Calculated properties

Q: What does HSE06 ΔSCF on r2SCAN+rVV10 geometries give for a surface Al atom (bonded to 2 F and 3 O, and to O of the adsorbate; 0.8 Å below the adsorbate-free surface's top heavy atom; one of 2 alike) beside reacted atomic O (turned into FO (with F from the slab, on Al)) on fluorinated α-Al2O3(0001) surface with 15.3 bridging F atoms per nm² (surface coverage 0.73 nm⁻²) (remark: its lab check passed, but had no case like this; other products may be lower)?
A: The Al 2p3/2 core-level shift with respect to the substrate line is 0.18 eV.